orthorhombic perovskite HgKF3, ion: F, by: vacancy, directions: 3 by a learned potential (on structures that it relaxed and DFT didn't) → 3D percolation barrier for fluorine vacancy hopping, computed with a machine-learning force field (MLFF) 0.21 eV
Fe2Co2PbBaF12 [Cc, No. 9], ion: F, by: vacancy, directions: 3 by a learned potential (on structures that it relaxed and DFT didn't) → 3D percolation barrier for fluorine vacancy hopping, computed with a machine-learning force field (MLFF) 0.38 eV